First-principles data

At the r²SCAN level, Rb2TiO3 in C2/c shows a K0 of 29 GPa.
According to r²SCAN, Cs3Cu3Sb2O8 in R-3m, no. 166 has a K0 of 20 GPa.